Simulation summary

At the r2SCAN molecular dynamics level, the recoil ejection of MgF4 from the surface of initially bare MgO(100), with O replaced by 2 F at 11.4 per nm² (kick along the outward normal to the group MgF4 as a whole with ligands that it shared with its neighbours, which has 1 Mg-F and 7 F-Mg bonds to the surface and whose Mg lies 0.45 Å below the highest atom, 1.41 nm² cell at 0 K, one trajectory after a recoil of 23.88 eV) (remark: the fragment may still share charge with the slab where its flight was stopped) shows a net spin moment inside the atomic spheres of the MgF4 at 70.64 fs of 0.00 Bohr magnetons and a net spin moment inside the atomic spheres of the MgF4 at 83.99 fs of 0.00 Bohr magnetons.